formula & case & method & remark & result \\
\hline
amorphous InGaZnO4 generated with a cooling rate of 270 K/ps & In atom (bonded to 5 O at 2.08 to 2.29 Å), melt-quench model no. 8, without defects & HSE06 on r2SCAN geometries & such values missed their lab check, which had only other elements; a learned potential made the glass & ¹¹⁵In C_Q 82 MHz \\
amorphous In-Ga-Zn oxide (In:Ga:Zn = 2:1:2) & In atom (bonded to 5 O; to 6 O without the defect; 3.65 Å from the defect) at interstitial H (charge +1; as a hydroxyl; nearest metals Ga at 2.3 Å, Ga at 2.5 Å, Zn at 2.7 Å, Ga at 3.3 Å and In at 3.3 Å) & r2SCAN meta-GGA & such values missed their lab check, which had only other elements; a learned potential made the glass; includes a lasting rearrangement of the glass & ¹¹⁵In C_Q -179 MHz; η (EFG) 0.60 \\
amorphous In-Ga-Zn-O (In:Ga:Zn = 5:1:3) & In atom (bonded to 6 O; 2.52 Å from the defect) at interstitial H (charge -1; as a hydroxyl; nearest metals In at 2.5 Å, In at 2.6 Å, In at 2.6 Å, In at 2.7 Å and Zn at 3.4 Å) & r2SCAN meta-GGA & such values missed their lab check, which had only other elements; a learned potential made the glass; it may ionize in a larger cell; metals trap two of the electrons, and in HSE06 such forms are almost never as stable as charge +1; includes a lasting rearrangement of the glass & ¹¹⁵In C_Q 99 MHz; η (EFG) 0.71 \\
amorphous In-Ga-Zn-O (In:Ga:Zn = 2:1:1) & In atom (bonded to 6 O; 2.87 Å from the defect) at an O vacancy (charge +2; the missing O was bonded to 4 In; nearest metals In at 2.1 Å, In at 2.2 Å, In at 2.6 Å, In at 2.9 Å and In at 3.5 Å) & r2SCAN meta-GGA & such values missed their lab check, which had only other elements; a learned potential made the glass; the sign means little, as η is near 1 & ¹¹⁵In C_Q -319 MHz; η (EFG) 0.97 \\
amorphous In-Ga oxide (In:Ga = 1:1) & In atom (with a share of the trapped electrons; neighbours O at 2.10, 2.17, 2.31 and 2.37 Å; nearest metal In at 2.78 Å; 2.68 Å from the defect) at interstitial H (charge -1; as a hydroxyl; nearest metals Ga at 2.5 Å, In at 2.7 Å, Ga at 2.8 Å, In at 3.1 Å and Ga at 3.3 Å) & r2SCAN meta-GGA & such values missed their lab check, which had only other elements; a learned potential made the glass; it may ionize in a larger cell; metals trap two of the electrons, and in HSE06 such forms are almost never as stable as charge +1; includes a lasting rearrangement of the glass; the sign means little, as η is near 1 & ¹¹⁵In C_Q -324 MHz; η (EFG) 0.91 \\
In2O3 (amorphous) & In atom (bonded to 6 O; 3.96 Å from the defect) at an O vacancy (charge +2; the missing O was bonded to 3 In; nearest metals In at 2.5 Å, In at 2.7 Å, In at 2.8 Å, In at 2.9 Å and In at 3.6 Å) & LAK on r2SCAN geometries & such values missed their lab check, which had only other elements; a learned potential made the glass & ¹¹⁵In C_Q 172 MHz \\
amorphous In-Ga-Zn oxide (In:Ga:Zn = 5:1:6) & In atom (bonded to 7 O; 3.91 Å from the defect) at an O vacancy holding one H (charge +1; as H on metal; the missing O was bonded to 1 In and 3 Zn; nearest metals Zn at 1.8 Å, In at 2.1 Å, Zn at 2.4 Å, Zn at 2.4 Å and In at 3.6 Å) & HSE06 on r2SCAN geometries & such values missed their lab check, which had only other elements; a learned potential made the glass & ¹¹⁵In C_Q 220 MHz \\
a-InZnO (In:Zn = 2:1) & In atom (bonded to 5 O; 2.93 Å from the defect) at interstitial H (charge -1; as a hydroxyl; nearest metals Zn at 2.3 Å, Zn at 2.5 Å, In at 2.7 Å, In at 2.9 Å and In at 2.9 Å) & LAK on r2SCAN geometries & such values missed their lab check, which had only other elements; a learned potential made the glass; it may ionize in a larger cell; metals trap two of the electrons, and in HSE06 such forms are almost never as stable as charge +1; includes a lasting rearrangement of the glass & ¹¹⁵In C_Q 190 MHz \\
amorphous In-Ga-Zn-O (In:Ga:Zn = 3:1:1) & In atom (bonded to 5 O at 2.08 to 2.23 Å), melt-quench model no. 4, without defects & HSE06 on r2SCAN geometries & such values missed their lab check, which had only other elements; a learned potential made the glass & ¹¹⁵In C_Q 235 MHz \\
amorphous In-Ga-Zn-O (In:Ga:Zn = 4:1:1) & In atom (bonded to 5 O; 3.32 Å from the defect) at interstitial H (charge +1; as a hydroxyl; nearest metals In at 2.7 Å, Ga at 2.7 Å, In at 2.7 Å, In at 2.8 Å and In at 2.9 Å) & HSE06 on r2SCAN geometries & such values missed their lab check, which had only other elements; a learned potential made the glass & ¹¹⁵In C_Q -349 MHz \\
amorphous In-Ga oxide (In:Ga = 3:1) & In atom (bonded to 6 O; 2.47 Å from the defect) at interstitial H (charge -1; as a hydroxyl; nearest metals Ga at 2.5 Å, Ga at 2.5 Å, In at 2.5 Å, In at 2.6 Å and In at 2.7 Å) & LAK on r2SCAN geometries & such values missed their lab check, which had only other elements; a learned potential made the glass; metals trap two of the electrons, and in HSE06 such forms are almost never as stable as charge +1; the sign means little, as η is near 1 & ¹¹⁵In C_Q -171 MHz \\
amorphous In-Ga-Zn-O (In:Ga:Zn = 10:1:1) & In atom (neighbours O at 2.06, 2.07, 2.13, 2.16 and 2.26 Å; nearest metal Ga at 2.92 Å; 2.65 Å from the defect) at interstitial H (charge +1; as a hydroxyl; nearest metals In at 2.5 Å, In at 2.7 Å, Ga at 2.7 Å, In at 2.8 Å and In at 2.9 Å) & r2SCAN meta-GGA & such values missed their lab check, which had only other elements; a learned potential made the glass; includes a lasting rearrangement of the glass & ¹¹⁵In C_Q -287 MHz; η (EFG) 0.86 \\
amorphous In-Ga-Zn-O (In:Ga:Zn = 1:1:4) & In atom (bonded to 5 O; 3.58 Å from the defect) at an O vacancy holding two H (charge 0; as two H on metals; the missing O was bonded to 1 Ga and 2 Zn; nearest metals Zn at 1.8 Å, Zn at 1.9 Å, Ga at 2.4 Å, Zn at 3.3 Å and Ga at 3.3 Å) & LAK on r2SCAN geometries & such values missed their lab check, which had only other elements; a learned potential made the glass & ¹¹⁵In C_Q -231 MHz \\
amorphous In-Ga-Zn-O (In:Ga:Zn = 1:3:2) & In atom (bonded to 5 O; 2.63 Å from the defect) at interstitial H (charge -1; as a hydroxyl; nearest metals Zn at 2.6 Å, In at 2.6 Å, In at 2.7 Å, Ga at 3.0 Å and Ga at 3.1 Å) & HSE06 on r2SCAN geometries & such values missed their lab check, which had only other elements; a learned potential made the glass; metals trap two of the electrons, and in HSE06 such forms are almost never as stable as charge +1 & ¹¹⁵In C_Q -468 MHz \\
amorphous In-Ga-Zn-O (In:Ga:Zn = 3:1:2) & In atom (bonded to 6 O at 2.15 to 2.29 Å), melt-quench model no. 3, without defects & LAK on r2SCAN geometries & such values missed their lab check, which had only other elements; a learned potential made the glass & ¹¹⁵In C_Q -125 MHz \\
amorphous In-Ga-Zn-O (In:Ga:Zn = 3:2:1) & In atom (bonded to 6 O at 2.13 to 2.38 Å), melt-quench model no. 2, without defects & r2SCAN with semicore states & such values missed their lab check, which had only other elements; a learned potential made the glass & ¹¹⁵In C_Q 179 MHz \\
a-InGaO (In:Ga = 2:1) & In atom (bonded to 6 O; 3.62 Å from the defect) at interstitial H (charge -1; as H on metal; nearest metals In at 1.9 Å, Ga at 2.4 Å, In at 2.6 Å, Ga at 2.9 Å and In at 3.0 Å) & LAK on r2SCAN geometries & such values missed their lab check, which had only other elements; a learned potential made the glass; usually not the lowest form at this charge & ¹¹⁵In C_Q 228 MHz \\